Calculated properties

Calculations on tetragonal AgGaS2 (-1.6% (100) biaxial strain) with GW (G0W0 from HSE06) yield a calculated band-gap energy of 2.6 eV. In experiments on unstrained AgGaS2 (chalcopyrite, I-42d), the band gap is 2.73 eV (300 K).

With HSE06, we obtain for MnFe3Co2Pt4 [Pmm2, No. 25] a calculated band-gap energy of 0.0 eV.

With HSE06, we obtain for BaNiO3 [P63mc, No. 186] (+2% (10-10) biaxial strain) a calculated band-gap energy of 3.1 eV.

Calculations on InB4PSb4 [I-4, No. 82] with HSE06 yield a calculated band-gap energy of 1.3 eV.

Calculations on Cr2NiB2 [Immm, No. 71] with HSEsol yield a calculated band-gap energy of 0.0 eV.

Calculations on tetragonal CaTiO3 [I4/mcm, No. 140] (-1.5% (001) biaxial strain) with AM05 yield a calculated band-gap energy of 2.3 eV. Experiment gives unstrained CaTiO3 (orthorhombic perovskite, Pnma) a band gap of 3.46 eV.

Calculations on NbO [Pm-3m, No. 221] (+6.75% shear deformation between [001] and [110]) with PBEsol yield a calculated band-gap energy of 0.0 eV. When unstrained NbO (NaCl type, Pm-3m) is measured, the band gap is 0 eV (a metal, no gap).

Calculations on CuAg3Mo2Te8 [F222] (-1% biaxial strain in the (010) plane) with BEEF-vdW yield a calculated band-gap energy of 0.0 eV.

Calculations on BaMnAs [P4/nmm] (at 4.5 GPa) with LDA yield a calculated band-gap energy of 0.0 eV.

With r²SCAN, we obtain for AgInSiSe4 [I-4, No. 82] a calculated band-gap energy of 1.7 eV.

Calculations on chalcopyrite ZnSiP2 [I-42d] (-1.6% biaxial strain in the (110) plane) with GLLB-SC yield a calculated band-gap energy of 2.0 eV. As measured, unstrained ZnSiP2 (chalcopyrite, I-42d) has a band gap of 2.07 eV.

With HISS, we obtain for InB4NP4 [R3m, No. 160] a calculated band-gap energy of 0.0 eV.